* gas-phase reaction CrCp(CO)2(NO) → Cr(CO)2(NO) + Cp: ωB97M(2)//PBE0-D3(BJ) (remark: not checked against measurements; the functionals disagree widely; far from the other functionals) enthalpy of bond dissociation at 298 K 651.4 kJ mol⁻¹
* gas-phase reaction TaCl5(SMe2) → TaCl5 + Me2S: ωB97M(2)//PBE0-D3(BJ) (remark: not checked against measurements) enthalpy of bond dissociation at 298 K 94.6 kJ mol⁻¹